Task: estimate the PET-OMat, harmonic, on a structure that the potential relaxed and DFT didn't result for orthorhombic SrZnNiO3 [Pmc21, #26].
Answer: MLIP-predicted lowest ω_opt(Γ) (< 0 if imaginary) 18 cm^-1, ω_max(Γ) (MLIP, no LO-TO splitting) 606 cm^-1, lowest phonon frequency at cell-doubling wavevectors from a machine-learning potential (negative if imaginary) 9 cm^-1, largest imaginary phonon frequency from a machine-learning potential (given as negative, 0 if none) 0 cm^-1, highest phonon frequency from a machine-learned interatomic potential 606 cm^-1 and average phonon frequency from a machine-learning interatomic potential 263 cm^-1